Calculated properties

Li2O [P42/mnm], (001) facet, film 13.8 angstroms in thickness by HSE06 → mean nearest-neighbour (NN) spacing 1.844 angstrom, slab thickness d between the centres of the outermost atoms 12.05 angstrom, shortest nearest-neighbor distance 1.742 angstrom
RhNb8 [I4/mmm], (110) facet, film 6.8 angstroms in thickness by r²SCAN → mean nearest-neighbour (NN) spacing 2.768 angstrom, slab thickness d between the centres of the outermost atoms 4.461 angstrom, shortest nearest-neighbor distance 2.764 angstrom
EuOF [R-3m], (0001) facet, film 12.8 angstroms in thickness by PBEsol → mean nearest-neighbour (NN) spacing 2.346 angstrom, slab thickness d between the centres of the outermost atoms 11.05 angstrom, shortest nearest-neighbor distance 2.293 angstrom
Al3Rh2Ti [P4/mmm], (110) facet, film 6.2 angstroms in thickness by r²SCAN → mean nearest-neighbour (NN) spacing 2.549 angstrom, slab thickness d between the centres of the outermost atoms 4.409 angstrom, shortest nearest-neighbor distance 2.465 angstrom
MgY4In3 [I4/mmm], (100) surface, 5.2 Å film by r²SCAN → mean nearest-neighbour (NN) spacing 3.195 angstrom, slab thickness d between the centres of the outermost atoms 3.012 angstrom, shortest nearest-neighbor distance 3.132 angstrom
Al3PtCo2Zr3 [P-62m], (10-10) facet, film 6.0 angstroms in thickness by r²SCAN → mean nearest-neighbour (NN) spacing 2.505 angstrom, slab thickness d between the centres of the outermost atoms 4.651 angstrom, shortest nearest-neighbor distance 2.427 angstrom
TiSiO4 [Cmmm], (010) surface, 12.6 Å film by r²SCAN → mean nearest-neighbour (NN) spacing 1.802 angstrom, slab thickness d between the centres of the outermost atoms 11.95 angstrom, shortest nearest-neighbor distance 1.693 angstrom
TiBiSe2 [P-6m2], (11-20) surface, 7.0 Å film by r²SCAN → mean nearest-neighbour (NN) spacing 2.599 angstrom, slab thickness d between the centres of the outermost atoms 5.460 angstrom, shortest nearest-neighbor distance 2.430 angstrom
Al6CuNiPt2 [P3m1], (11-20) facet, film 4.1 angstroms in thickness by r²SCAN → mean nearest-neighbour (NN) spacing 2.480 angstrom, slab thickness d between the centres of the outermost atoms 2.184 angstrom, shortest nearest-neighbor distance 2.432 angstrom
VPd [P4/nmm], (100) surface, 9.2 Å film by r²SCAN (remark: doubtful: the cells may be in different spin or electronic states, so their differences needn't come from the stated change) → mean nearest-neighbour (NN) spacing 2.544 angstrom, slab thickness d between the centres of the outermost atoms 7.827 angstrom, shortest nearest-neighbor distance 2.520 angstrom
NiNbZrP [P21/m], (010) facet, film 7.1 angstroms in thickness by r²SCAN → mean nearest-neighbour (NN) spacing 2.389 angstrom, slab thickness d between the centres of the outermost atoms 5.479 angstrom, shortest nearest-neighbor distance 2.212 angstrom
Zn2CdMg2Te5 [I-4m2], (100) facet, film 4.4 angstroms in thickness by HSE06 → mean nearest-neighbour (NN) spacing 2.650 angstrom, slab thickness d between the centres of the outermost atoms 3.471 angstrom, shortest nearest-neighbor distance 2.572 angstrom